DD-r²SCAN predicts that Cu incorporated on the Al sublattice in rhombohedral LaAlO3 (#167) (spin magnetic moments of 1 and 0 μB in charge states -1 and -2, respectively) has a ΔQ (-1/-2) of 2.50 amu^½ Å and a maximum atomic displacement between charge states -1 and -2 of 0.15 Å.

PBE0-D3(BJ)//ωB97X-D3(BJ) predicts that the gas-phase dissociative ionization e⁻ + NbCl5(NMe3) → NbCl5⁺ + NMe3 + 2 e⁻ (remark: not checked against measurements) has a reaction threshold energy from thermochemistry at 0 K of 10.93 eV.

RPBE//r²SCAN+rVV10 predicts that the reaction Zn* + F* + HCl(g) → ZnCl* + HF(g) at a top Zn atom (originally bonded to 5 F) on ZnF2 (101) (A = 1.32 nm² per surface cell) (remark: not checked against measurements) has a ΔE of ligand uptake of -0.24 eV.

r²SCAN + T-matrix and Boltzmann transport gives Ni on In's site in bixbyite In2O3 (Ia-3) (S6-symmetric In site, charge -1, 2 unpaired electrons, no free-carrier scattering, 1e20 defects/cm³) (remark: this method missed its lab check on dopants that give free carriers; the defect's scattering is probably a little low; leaves out scattering by the defect's spin or reorientation) a lattice thermal conductivity at 300 K with defect scattering from force-constant changes only of 13.1 W/m·K.

HSE06 on r²SCAN geometries predicts that an H atom (neighbours Zn at 1.67 Å (which has 3 O), Zn at 1.82 Å (3 O); nearest O at 2.52 and 2.82 Å) at an O vacancy holding one H (charge 0; as H on metal; the missing O was bonded to 1 Ga and 3 Zn; nearest metals Zn at 1.8 Å, Zn at 1.9 Å, Ga at 1.9 Å, Ga at 2.9 Å and Zn at 3.0 Å) in amorphous Ga-Zn oxide (Ga:Zn = 1:1) (remark: not checked against measurements; a learned potential made the glass; it may ionize in a larger cell; this form is never the stable one in HSE06) has a one-third of the trace of the ¹H hyperfine tensor of 157 MHz, a ¹H HFCC (smallest-magnitude principal component) of 152 MHz, a ¹H hyperfine interaction along the principal axis of second-strongest coupling of 154 MHz and a ¹H HFCC (largest-magnitude principal component) of 166 MHz.

transition-state theory on r²SCAN+rVV10 predicts that the reaction O-AlMe2* + H2O → O-AlMe(OH)* + CH4 (co-reactant's ligand exchange; following O-H* + AlMe3 → O-AlMe2* + CH4; the grafted Al is bonded to one O and one OH of the surface) on amorphous Ta2O5 with 4.7 OH per nm² (1.27 nm² cell) (remark: this method missed its lab check on barriers; a lower path may exist; one patch of a glass that a learned potential made) has a decadic logarithm of the rate of passage over the barrier (s⁻¹ per empty site) starting from gas at 1 Torr and 200 °C of 0.8, a decadic logarithm of the rate of passage over the barrier (s⁻¹ per empty site) starting from gas at 1 Torr and 300 °C of 0.9, a decadic logarithm of the rate of passage over the barrier (s⁻¹ per empty site) starting from gas at 1 Torr and 400 °C of 0.9, a common logarithm of the rate coefficient in s⁻¹ for reaction from the adsorbed state at T = 100 °C of -0.6, a common logarithm of the rate coefficient in s⁻¹ for reaction from the adsorbed state at T = 200 °C of 2.1 and a common logarithm of the rate coefficient in s⁻¹ for reaction from the adsorbed state at T = 300 °C of 3.8.

B3LYP-D4/C-PCM predicts that the second transition state of Y-O bond rupture in Y(OH)2(H2O)-OY(OH)2(H2O), modelling Y2O3, by H2O2(aq) keeping its O-O bond (3 further explicit waters, etchant at 1 mol/L, a path on which the metal first binds the new group; at this point: Y-O breaks) has an Y(central)–O(leaving) bond length of 3.137 Å and an imaginary frequency magnitude of 64 cm^-1.

dielectric-dependent r²SCAN hybrid on r²SCAN geometries predicts that Ti_Si at the Si core of the Lomer edge dislocation in SiC (#216) (Burgers vector 1/2⟨110⟩, line along ⟨110⟩, glide plane (001), core structure: 5/7 ring, one defect per 12.3 Å of line) (remark: the same calculation in r2SCAN missed its lab check in Si; the crystal between the cell's cores is strongly sheared) has a segregation energy to the dislocation for charge state 0, sign chosen so that positive means attraction of 1.28 eV.

r²SCAN ΔSCF gives an O atom (neighbours Ga at 1.82 Å (which has 4 O), In at 2.07 Å (5 O), In at 2.13 Å (5 O); 3.49 Å from the defect) at an O vacancy holding one H (charge +1; as H on metal; the missing O was bonded to 2 In and 2 Zn; nearest metals Zn at 1.7 Å, In at 2.0 Å, In at 2.6 Å, Zn at 2.8 Å and Zn at 3.0 Å) in amorphous In-Ga-Zn oxide (In:Ga:Zn = 5:1:6) (remark: not checked against measurements; a learned potential made the glass; without the cell's charged background, about 0.2 eV higher per unit of positive charge) an O 1s core-level shift (CLS) from the mean O binding energy in the pristine film of 0.33 eV.

DFT (r2SCAN) gives vacancy-mediated migration of Li in Mo3Si (#223) (Mo-site substitutional–vacancy pair, vacancy also on the Mo site) a Bader charge on Li at the saddle point of 0.81 e, a magnetic moment of Li at the transition state of 0 μ_B, a defect relaxation volume in the saddle-point configuration of -7.0 Å³, a closest Li-Mo contact in the saddle-point configuration of 2.42 Å and a closest Li-Si contact in the saddle-point configuration of 2.46 Å.

harmonic transition-state theory on rev-vdW-DF2 predicts that the reaction MoCp2Cl2* → Mo(cyclo[CCHCHCHCH])CpCl2* + H* on Mo(110) precovered with 5.7 CH3 per nm² (lateral cell area: 1.75 nm²) (remark: this method missed its lab check on clean surfaces' barriers; an adsorbed state may be short-lived; may be too fast, as any rise to the separated fragments isn't counted) has a base-10 logarithm of the forward reaction rate constant in s⁻¹ at 200 °C of 11.7, a base-10 logarithm of the forward reaction rate constant in s⁻¹ at 300 °C of 12.0 and a base-10 logarithm of the forward reaction rate constant in s⁻¹ at 400 °C of 12.2.

PBE0-D3(BJ)/SMD//B3LYP-D4 gives the aqueous oxidation of the Si-Si bond of Si(OH)3-SiH2CH3 (a cluster model of carbon-doped silicon) by H2O2 (stepwise oxidative pathway, 1 M etchant, 3 added explicit waters) (remark: this method missed its lab check) a reactant-complex free energy at 25 °C, referenced to the free reactants of 18.8 kJ mol⁻¹, a Gibbs energy change at 25 °C on going from the separated reactants to transition state 1 (Si-O formation accompanied by 3 H transfers) of 83.1 kJ mol⁻¹, a ΔG of the adduct intermediate with respect to the separate reactants at 25 °C of 61.6 kJ mol⁻¹, a Gibbs free energy of TS2 (Si–O formation, Si–Si and O–O cleavage, H transfer) relative to the separated reactants at 25 °C of 91.0 kJ mol⁻¹ and a product-complex free energy at 25 °C, referenced to the free reactants of -528.0 kJ mol⁻¹.

binary-encounter-Bethe (BEB) theory on Hartree-Fock orbitals with an ωB97M-V threshold gives gaseous Sc(NEtMe)2(OH) (name: bis(ethylmethylamido)(hydroxo)scandium) (remark: not checked against measurements) a total ionization cross section at an incident electron energy of 50 eV of 24.4 Å², a total ionization cross section at an incident electron energy of 70 eV of 26.1 Å², a total ionization cross section at an incident electron energy of 100 eV of 25.6 Å², a total ionization cross section at an incident electron energy of 200 eV of 20.6 Å², a total ionization cross section at an incident electron energy of 500 eV of 12.2 Å² and a total ionization cross section at an incident electron energy of 1000 eV of 7.44 Å².

HSE06 on r²SCAN geometries predicts that Ga_P at the P core of the 30° Shockley partial dislocation in BP (#216) (Burgers vector 1/6⟨112⟩, line along ⟨110⟩, glide plane (111), core structure: glide set, with its core atoms paired along the line, one defect per 12.8 Å of line) (remark: the same calculation in r2SCAN missed its lab check in Si; includes the potential of a charged line, which depends on the cell) has a dislocation binding energy with the Fermi level at the middle of the band gap, positive if attractive, defect charge -1 in the bulk and -2 at the dislocation core of 1.65 eV, a segregation energy to the dislocation for charge state -1, sign chosen so that positive means attraction of 1.50 eV and a segregation energy to the dislocation for charge state -2, sign chosen so that positive means attraction of 1.97 eV.

DFT-PBEsol gives a kink in a ledge lying along [1-11] on the (110) surface plane of Ta (#229) (derived from the unreconstructed high-index (11 7 -2) face with one kink every 7.6 Å and 9.0 Å wide terraces) a relaxation-induced lowering of the kink energy εk of 158 meV and an excess broken bonds per kink over a straight step (bond length ≤ 3.41 Å) of 0.67.

r²SCAN+rVV10 gives the etch step *Al + *NH + HF(g) + HF(g) → *Al-F + *NH-H + HF(g) (HF splitting its H-F bond over Al and NH, with a second HF as the proton's relay) on AlN(10-10) with all top-layer Al and N atoms singly terminated by OH and H, respectively (0.93 nm² slab model) (remark: not checked against measurements; a higher saddle may lie on the way; other bonds change too; the saddle covers only a later part of the step; the saddle covers only part of the step; the surface is metastable, as it has a lower form) an activation energy of the reverse reaction starting from the adsorbed products of 0.07 eV.

DFT (r2SCAN) gives an O atom (bonded to 4 In; to 3 In without the defect; 3.42 Å from the defect) at interstitial H (charge -1; as a hydroxyl; nearest metals Zn at 2.4 Å, In at 2.6 Å, In at 2.6 Å, In at 2.7 Å and In at 2.9 Å) in amorphous oxide of In and Zn in the atomic ratio 5:1 (remark: such values missed their lab check; a learned potential made the glass; metals trap two of the electrons, and in HSE06 such forms are almost never as stable as charge +1; includes a lasting rearrangement of the glass; the sign means little, as η is near 1) a C_Q(¹⁷O) of -2.54 MHz and an electric-field-gradient (EFG) asymmetry η of 1.

ωB97M-V/C-PCM//B3LYP-D4 gives H2O2/HF-mediated oxidation of the Ge-Ge bond of GeH(OH)2-GeH3 (cluster model for Ge) in water (3 additional explicit water molecules, 1 M preassociated etchant, stepwise oxidation) (remark: this method missed its lab check) a reactant-complex free energy at 25 °C, referenced to the free reactants of 18.8 kJ mol⁻¹, a G(TS1) − G(separated reactants) for Ge–O bond formation with H transfer at 25 °C of 116.2 kJ mol⁻¹, a Gibbs free energy at 25 °C of adduct intermediate Int1 referenced to the infinitely separated reactants of 49.1 kJ mol⁻¹, a relative free energy of TS2 at 25 °C (Ge-F bond formation, separated reactants taken as zero) of 80.0 kJ mol⁻¹, a Gibbs free energy of the second intermediate (adduct) relative to the separated reactants at 25 °C of 62.3 kJ mol⁻¹ and a Gibbs energy of the third transition state relative to the separated reactants (Ge-O forms, Ge-Ge breaks, O-O breaks and 2 H transfers, 25 °C) of 101.1 kJ/mol.

ωB97M-V//ωB97X-D3(BJ) gives the gas-phase silylation reaction Co(CH2CHCH2)(CO)3 + Si2Cl6 → Co(SiCl3)(CO)3 + SiCl3CH2CHCH2 (remark: not checked against measurements; part of the path wasn't followed, so the barrier may be higher) an activation enthalpy at 298 K relative to the separated reactants on the singlet surface of 147.6 kJ mol⁻¹.

rev-vdW-DF2 gives HCOOH* → HCO* + OH* on CO-precovered Ru(10-15) (8.9 CO/nm²) (lateral cell area: 1.35 nm²) (remark: not checked against measurements; the layer rearranges into a higher form than its reference, and a lower one may exist; the search may have missed a lower arrangement of the layer) a reaction energy at infinite separation of the adsorbed species of -0.31 eV.

transition-state theory on PBEsol with r²SCAN+rVV10's prefactor predicts that an individual Sn adatom at the Cu(111) B-step with triangular microfacets (remark: the same calculation in r2SCAN+rVV10 missed its lab check on barriers) has a step-down hop rate per path at 25 °C of 330 s⁻¹, a step-down hop rate per path at 100 °C of 27000 s⁻¹, a step-down hop rate per path at 250 °C of 4.1e+06 s⁻¹ and a step-down hop rate per path at 400 °C of 6.6e+07 s⁻¹.

DFT (r2SCAN) predicts that an O atom (bonded to 3 In and 1 Zn; 2.92 Å from the defect) at interstitial H (charge -1; as H on metal; nearest metals In at 1.9 Å, In at 2.2 Å, Ga at 2.8 Å, Zn at 2.9 Å and In at 2.9 Å) in a-In–Ga–Zn–O with cation ratio In:Ga:Zn = 3:1:1 (remark: such values missed their lab check; a learned potential made the glass; usually not the lowest form at this charge) has a C_Q(¹⁷O) of -2.20 MHz and an electric-field-gradient (EFG) asymmetry η of 0.43.

r²SCAN+rVV10 predicts that the reaction O-H* + Si(NCO)4 → O-Si(NCO)3* + HNCO (first ligand exchange) on hydroxylated α-Al2O3(0001), with 15.3 bridging OH per nm² (1.37 nm² cell) has a Δμ⊥ per cell after the step vs. the surface before it (positive outward, any gas product removed) of -0.58 e Å.

RPBE on rescaled r²SCAN geometries predicts that a free-standing (111) slab, 5.12 nm thick, of Ir (#225) (23-layer slab) (remark: this method missed its lab check on elements' work functions) has a Φ of 5.34 eV.